Calculated properties

In2AlGaS6 (space group P1, #1)
functional: r²SCAN
E_f: -0.89 eV atom⁻¹

LaPt2Zn3 (space group P6/mmm, #191)
functional: r²SCAN
basal-plane resistivity due to electron-phonon scattering at room temperature: 25.96 μΩ·cm
phonon resistivity ρph parallel to c at room temperature: 6.356 μΩ·cm
λ: 0.402
electron MFP at room temperature: 9.148 nm

RuPt (space group P4/mmm, #123), shear strain of +2.25% between the [100] and [001] directions
functional: rSCAN
near-Fermi-level density of states (DOS, window half-width ≈ 0.2 eV): 1.349 states/eV per atom
average Fermi velocity: 5.025 10⁵ m/s

AgCu (space group P63/mmc, #194), in the unit cell of SnCu
functional: TM
near-Fermi-level density of states (DOS, window half-width ≈ 0.2 eV): 0.297 states/eV per atom
average Fermi velocity: 7.800 10⁵ m/s

MnGaSi (space group I4/mmm)
functional: HSE
near-Fermi-level density of states (DOS, window half-width ≈ 0.2 eV): 0.207 states/eV per atom

Ga3AlSbAs3 (space group Pm, #6)
functional: HSE
calculated minimum vertical band gap: 0.868 eV

Zr2TaN3 (space group C2/m, #12)
functional: r2SCAN+rVV10
near-Fermi-level density of states (DOS, window half-width ≈ 0.4 eV): 0.356 states/eV per atom

ordered WGe0.5Si1.5 (space group P4/mmm, #123)
functional: HSE
E_f: -0.24 eV atom⁻¹

Sr2CuZn (space group R3m), +1.2% uniaxial strain along [11-20]
functional: rVV10
near-Fermi-level density of states (DOS, window half-width ≈ 0.2 eV): 0.660 states/eV per atom
average Fermi velocity: 5.048 10⁵ m/s

perovskite LaInO3
functional: GGA-PBEsol
ε∞ (isotropic average): 4.949
directionally averaged long-wavelength refractive index: 2.225

RbC2N2Br (space group C2/m, #12), biaxially strained by -1.5% in the (001) plane
functional: GGA-PBEsol
V/N: 27.9 A^3/atom

InGa2N2As (space group Imm2, #44), biaxially strained by -0.75% in the (001) plane
functional: MACE-MPA-0 (machine-learned potential)
remark: doubtful: it relaxed to a cell whose proportions differ from the given one's by over 8%
V/N: 16.3 A^3/atom

NiAuBi3 (space group P21/m, #11), shear strain of +4.5% between the [010] and [001] directions
functional: HSE
near-Fermi-level density of states (DOS, window half-width ≈ 0.2 eV): 0.361 states/eV per atom
elastic strain energy: 1.428 meV atom⁻¹
shear stress: 0.468 GPa

VAl2F4 (space group I4/mmm, #139), in the unit cell of VTl2F4
functional: GGA-PBEsol
magnetic moment per atom: 0.30 μ_B/atom

orthorhombic RuB2
functional: r²SCAN
maximum first-shell bond length around ruthenium: 2.273 Å

BiTe2 (space group C2/m, #12)
functional: DFT-LDA
calculated minimum vertical band gap: 0.241 eV